First-principles data

Crystal	System	Functional	Remark	Rate coefficient for ionization by electron impact (Maxwell–Boltzmann distribution, k_BT_e = 2 eV) [m³/s]	Rate coefficient for ionization by electron impact (Maxwell–Boltzmann distribution, k_BT_e = 3 eV) [m³/s]	Rate coefficient for ionization by electron impact (Maxwell–Boltzmann distribution, k_BT_e = 5 eV) [m³/s]	Rate coefficient for ionization by electron impact (Maxwell–Boltzmann distribution, k_BT_e = 10 eV) [m³/s]
gaseous Mo(EtCp)(NO)	name: (ethylcyclopentadienyl)(nitrosyl)molybdenum	binary-encounter-Bethe (BEB) theory on Hartree-Fock orbitals with an ωB97M-V threshold	not checked against measurements; its ionization threshold is unsure; Hartree-Fock's electronic state may differ from DFT's; a ground state's spin is unsure	1.1e-15	6.4e-15	3.4e-14	1.6e-13
gaseous GaMe2(NHMe)	name: dimethyl(methylamido)gallium	binary-encounter-Bethe (BEB) theory on Hartree-Fock orbitals with an ωB97M-V threshold	not checked against measurements	4.4e-16	3.1e-15	1.9e-14	9.8e-14